DFT results

Crystal; Case; Theory; Remark; Result
germanium (100)-(2×1) surface with one OH group and one hydrogen atom per dimer and the groups lined up on one side of the row; band of the Ge-O stretch of OH bonded to Ge (3 modes per cell) at the reacting site before the step O-H* + MoO2Cl2 → O-MoO2Cl* + HCl, supercell cross-section 1.3 nm²; rev-vdW-DF2; -; avg. bond length (stretching bonds) 1.837 Å
amorphous InGaZnO4 with 6.9 OH per nm²; band of the O-H stretch of weakly hydrogen-bonded OH bonded to Ga (one mode per cell) at the reacting site before the step O-H* + TiCl4 → O-TiCl3* + HCl, 1.2 nm² cell; r2SCAN+rVV10; one small patch, and a learned potential made the glass; "avg. bond length (stretching bonds) 0.969 Å; axial component of the bond's Cartesian interatomic force constant 47.1 eV/Å²; d(H···O) 2.21 Å"
OH-terminated α-cristobalite SiO2(101) with 4.9 single Si-OH groups per nm²; "band of the O-H stretch of weakly hydrogen-bonded OH bonded to Si (the lower in wavenumber of 2 such; 2 modes per cell) at the reacting site after the step Zn-O-H* + HfCl4 → Zn-O-HfCl3* + HCl (earlier: ZnMe2 binds at O-H and loses Me as CH4, then H2O replaces the grafted group's Me with OH, releasing CH4), supercell cross-section 1.6 nm²"; PBEsol; the product may have lower forms; avg. bond length (stretching bonds) 0.983 Å
clean Mo(110); band of the antisymmetric C-H stretch of CH3 bonded to C (4 modes per cell) at the reacting site after the step AlMe2(OiPr) → AlMe(OiPr)* + Me*, supercell cross-section 1.1 nm²; r2SCAN+rVV10; the product may have lower forms; "avg. bond length (stretching bonds) 1.093 Å; axial component of the bond's Cartesian interatomic force constant 29.8 eV/Å²"
(0001) surface of β-Si3N4 bearing 6.0 NH2 and 6.0 NH per square nanometer; "band of the Si-N stretch of NH2 bonded to Si (mixed with the rock of NH2 bonded to Si; one mode per cell) at the reacting site after the step N-MoCl4* + NH3 → N-MoCl3(NH2)* + HCl (earlier: MoCl5 binds at N-H and loses Cl as HCl; one surface proton had also moved), supercell cross-section 1.5 nm²"; r2SCAN+rVV10; the product may have lower forms; "avg. bond length (stretching bonds) 1.700 Å; axial component of the bond's Cartesian interatomic force constant 23.3 eV/Å²; assigned motion's contribution to the vibrational band 52 %"
clean Ru(0001); band of the symmetric C-H stretch of CH2 bonded to C and Ru (one mode per cell) at the reacting site after the step Pt(MeCp)Me3 → C9H15Pt* + H* (Pt(MeCp)Me3 dissociates at a C-H bond of the ring's methyl), supercell cross-section 1.0 nm²; rev-vdW-DF2; the product may have lower forms; avg. bond length (stretching bonds) 1.099 Å
hydroxylated monoclinic HfO2(-111), with 2.3 terminal OH and 2.3 bridging OH per nm²; band of the antisymmetric C-H stretch of CH2 bonded to two C (one mode per cell) at the reacting site after the step O-H* + Ru(EtCp)(dmpd) → O-Ru(EtCp)* + Hdmpd (dmpd = 2,4-dimethylpentadienyl), 1.3 nm² cell; r2SCAN+rVV10; the product may have lower forms; "avg. bond length (stretching bonds) 1.096 Å; axial component of the bond's Cartesian interatomic force constant 29.0 eV/Å²"
hydroxylated α-Al2O3(0001) (15.3 bridging OH/nm²); band of the antisymmetric C-H stretch of CH2 bonded to C and Ru (2 modes per cell) at the reacting site after the step Ru(dmbd)(CO)3 → Ru(dmbd)(CO)2* + CO (dmbd = 2,3-dimethylbutadiene), supercell cross-section 1.4 nm²; PBEsol; the product may have lower forms; avg. bond length (stretching bonds) 1.099 Å